DFT results

ordered Hf$_{0.5}$Zr$_{0.5}$O$_2$ in #7, gallium substituting for hafnium, an ordered alloy, in its lowest form at each charge; HSE06 (remark: not checked against measurements); change in formation energy at a hydrostatic volume change of -1.5% (charge -1, Fermi level at the valence band top): -9 meV; change in formation energy at a hydrostatic volume change of +1.5% (charge -1, Fermi level at the valence band top): -2 meV; change in formation energy at -2% biaxial strain in the (001) plane (charge -1, Fermi level at the valence band top): -88 meV; change in formation energy at +2% biaxial strain in the (001) plane (charge -1, Fermi level at the valence band top): -62 meV; change in formation energy at -1% strain under uniaxial stress along [100] (charge -1, Fermi level at the valence band top): -3 meV; change in formation energy at +1% strain under uniaxial stress along [100] (charge -1, Fermi level at the valence band top): -12 meV
fcc Ni, substitutional tin; RPBE (remark: this method missed its lab check); change in formation energy at a hydrostatic volume change of -1.5%: 155 meV; change in formation energy at a hydrostatic volume change of +1.5%: -148 meV; change in formation energy at -2% biaxial strain in the (111) plane: 305 meV; change in formation energy at +2% biaxial strain in the (111) plane: -274 meV; change in formation energy at -1% strain under uniaxial stress along [100]: 29 meV; change in formation energy at +1% strain under uniaxial stress along [100]: -29 meV
monoclinic ZrO2 in P21/c, N on O's site next to interstitial H, in its lowest form at each charge; HSE06 (remark: not checked against measurements); change in formation energy at a hydrostatic volume change of -1.5% (charge +2, Fermi level at the valence band top): 57 meV; change in formation energy at a hydrostatic volume change of +1.5% (charge +2, Fermi level at the valence band top): -78 meV; change in formation energy at -2% biaxial strain in the (001) plane (charge +2, Fermi level at the valence band top): -58 meV; change in formation energy at +2% biaxial strain in the (001) plane (charge +2, Fermi level at the valence band top): -76 meV; change in formation energy at -1% strain under uniaxial stress along [100] (charge +2, Fermi level at the valence band top): -23 meV; change in formation energy at +1% strain under uniaxial stress along [100] (charge +2, Fermi level at the valence band top): 22 meV
monoclinic HfO$_2$ in #14, defect pair of an oxygen vacancy defect and nitrogen substituting for oxygen, in its lowest form at each charge; HSE06 (remark: not checked against measurements); change in formation energy at a hydrostatic volume change of -1.5% (charge -1, Fermi level at the valence band top): 23 meV; change in formation energy at a hydrostatic volume change of +1.5% (charge -1, Fermi level at the valence band top): -12 meV; change in formation energy at -2% biaxial strain in the (001) plane (charge -1, Fermi level at the valence band top): 95 meV; change in formation energy at +2% biaxial strain in the (001) plane (charge -1, Fermi level at the valence band top): -86 meV; change in formation energy at -1% strain under uniaxial stress along [100] (charge -1, Fermi level at the valence band top): 53 meV; change in formation energy at +1% strain under uniaxial stress along [100] (charge -1, Fermi level at the valence band top): -53 meV
β-Ga2O3 in C2/m, Cl on O's site next to Li on Ga's site, in its lowest form at each charge; HSE06 (remark: the supercell may bias an open shell's anisotropy; not checked against measurements); change in formation energy at a hydrostatic volume change of -1.5% (charge 0): 155 meV; change in formation energy at a hydrostatic volume change of +1.5% (charge 0): -157 meV; change in formation energy at -2% biaxial strain in the (001) plane (charge 0): 303 meV; change in formation energy at +2% biaxial strain in the (001) plane (charge 0): -345 meV; change in formation energy at -1% strain under uniaxial stress along [100] (charge 0): 44 meV; change in formation energy at +1% strain under uniaxial stress along [100] (charge 0): -47 meV
zinc blende GaAs in #216, defect pair of interstitial hydrogen and boron substituting for gallium, in its lowest form at each charge; HSE06; change in formation energy at a hydrostatic volume change of -1.5% (charge +1, Fermi level at the valence band top): -65 meV; change in formation energy at a hydrostatic volume change of +1.5% (charge +1, Fermi level at the valence band top): 62 meV; change in formation energy at -2% biaxial strain in the (001) plane in the most favourable orientation (charge +1, Fermi level at the valence band top): -51 meV; change in formation energy at +2% biaxial strain in the (001) plane in the most favourable orientation (charge +1, Fermi level at the valence band top): 181 meV; change in formation energy at -1% strain under uniaxial stress along [110] in the most favourable orientation (charge +1, Fermi level at the valence band top): 20 meV; change in formation energy at +1% strain under uniaxial stress along [110] in the most favourable orientation (charge +1, Fermi level at the valence band top): 20 meV
alpha-quartz SiO$_2$ in #154, defect pair of interstitial hydrogen and interstitial hydrogen, in its lowest form at each charge; HSE06 (remark: not checked against measurements); change in formation energy at a hydrostatic volume change of -1.5% (charge 0): 48 meV; change in formation energy at a hydrostatic volume change of +1.5% (charge 0): -43 meV; change in formation energy at -2% biaxial strain in the (001) plane (charge 0): 129 meV; change in formation energy at +2% biaxial strain in the (001) plane (charge 0): -94 meV; change in formation energy at -1% strain under uniaxial stress along [100] in the most favourable orientation (charge 0): 23 meV; change in formation energy at +1% strain under uniaxial stress along [100] in the most favourable orientation (charge 0): -39 meV
wurtzite GaN in #186, chromium substituting for gallium, in its lowest form at each charge; HSE06 (remark: not checked against measurements); change in formation energy at a hydrostatic volume change of -1.5% (charge 0): 22 meV; change in formation energy at a hydrostatic volume change of +1.5% (charge 0): -22 meV; change in formation energy at -2% biaxial strain in the (001) plane (charge 0): 110 meV; change in formation energy at +2% biaxial strain in the (001) plane (charge 0): -130 meV; change in formation energy at -1% strain under uniaxial stress along [100] in the most favourable orientation (charge 0): -8 meV; change in formation energy at +1% strain under uniaxial stress along [100] in the most favourable orientation (charge 0): -54 meV